Computed values

TeSe3O12 [P2] by GGA-PBEsol => cell volume per atom 11.2 Å³/atom
In3PAsSb [Cm] by PET-OMAD-S (machine-learned potential) => cell volume per atom 29.1 Å³/atom
NaICl2 [C2/c] by r²SCAN => cell volume per atom 30.5 Å³/atom
Ag3SO4F [P-43m], P = 8 GPa by HSE => cell volume per atom 13.0 Å³/atom
InRh2Fe [R-3m] by r2SCAN+rVV10 (remark: not the ground state) => cell volume per atom 14.8 Å³/atom
Ga2Al4N5P [P3m1], +0.75% biaxial strain in the (11-20) plane by r²SCAN => cell volume per atom 12.2 Å³/atom
ordered Sn0.375Si0.125Ge0.5 [Cm], P = 1.5 GPa by DFT-LDA => cell volume per atom 25.0 Å³/atom
Bi3Al2Ga3Sb2 [C2] by PET-OMat-S (machine-learned potential) => cell volume per atom 32.2 Å³/atom
BaSbO3 [R-3], -1.5% equibiaxial strain in (11-20) by GGA-PBEsol => cell volume per atom 14.9 Å³/atom
ordered Sn0.25Si0.75 [Pmmn], -1.5% equibiaxial strain in (010) by GFN1-xTB (tight binding) => cell volume per atom 23.7 Å³/atom
PtSeBr2 [P2_1/m] by rVV10 => cell volume per atom 26.1 Å³/atom
Cu2Mg2Ca3As4 [P-3m1] by HISS => cell volume per atom 21.4 Å³/atom
ordered KGa0.5Al0.5O2 [P2/m] by MACE-MPA-0 (machine-learned potential) => cell volume per atom 12.0 Å³/atom
GaMg3La4 [R-3m] by BEEF-vdW => cell volume per atom 30.1 Å³/atom
Pt4BP [P4/mmm] by mBEEF => cell volume per atom 13.7 Å³/atom
Sc4PdNi2Cu [R-3m], +1% biaxial strain in the (10-10) plane by r2SCAN+rVV10 => cell volume per atom 16.5 Å³/atom
ordered Hg0.5Zn0.5S [R3m] by r2SCAN0 => cell volume per atom 22.4 Å³/atom
YHOSe [P2_1/m] by HSE => cell volume per atom 16.8 Å³/atom
NiMg2N2 [Fmmm] by r2SCAN+rVV10 => cell volume per atom 11.3 Å³/atom
SnCdCuAgSeS3 [P1], -1.5% equibiaxial strain in (010) by PET-MAD-S 1.6 (machine-learned potential) => cell volume per atom 23.3 Å³/atom
Li4OBrI [I4mm] by MACE-MPA-0 (machine-learned potential) => cell volume per atom 18.1 Å³/atom
ordered Sc2In0.5Al0.5 [Amm2] by HSE => cell volume per atom 22.3 Å³/atom
ordered BeS0.2Te0.8 [R3m], -1% equibiaxial strain in (10-10) by SevenNet-l3i5 (machine-learned potential) => cell volume per atom 20.9 Å³/atom
Cd2KCsSPo2 [Cm], +3.6% equibiaxial strain in (001) by rev-vdW-DF2 => cell volume per atom 38.9 Å³/atom